DFT results

Q: What does DFT (r2SCAN) give for interstitial H in amorphous In-Ga-Sn oxide (In:Ga:Sn = 4:1:1) (charge -1, with H bonded to In at 1.83 Å, In at 1.96 Å, In at 2.42 Å, and 2.19 Å from the nearest O) (remark: a learned potential made the glass; this method's wavenumbers just missed their lab check)?
A: The top harmonic frequency among the H vibrations is 1542 1/cm and the QB(H) is -0.42 e.

Task: estimate the DFT (r2SCAN) result for one H substituting for O in amorphous In-Ga-Zn oxide (In:Ga:Zn = 2:1:2) (two H–In bonds (1.83 Å, 2.10 Å), first O neighbour of H at 2.75 Å, defect in the +1 charge state) (remark: a learned potential made the glass; this method's wavenumbers just missed their lab check).
Answer: top harmonic frequency among the H vibrations 1467 1/cm and QB(H) -0.46 e

Task: estimate the DFT (r2SCAN) result for interstitial H in amorphous In-Ga-Zn-O with an In:Ga:Zn atomic ratio of 1:3:2 (q = -1, H–Zn = 1.60 Å, H–In = 1.90 Å, nearest O at 2.43 Å from H) (remark: a learned potential made the glass; this method's wavenumbers just missed their lab check).
Answer: top harmonic frequency among the H vibrations 1768 1/cm and QB(H) -0.43 e

Q: What does DFT (r2SCAN) give for one H substituting for O in amorphous In-Ga-Zn oxide (In:Ga:Zn = 2:3:1) (charge -1, with H bonded to Ga at 1.76 Å, Zn at 1.84 Å, Ga at 1.92 Å, and 2.36 Å from the nearest O) (remark: a learned potential made the glass; this method's wavenumbers just missed their lab check)?
A: The top harmonic frequency among the H vibrations is 1370 1/cm and the QB(H) is -0.53 e.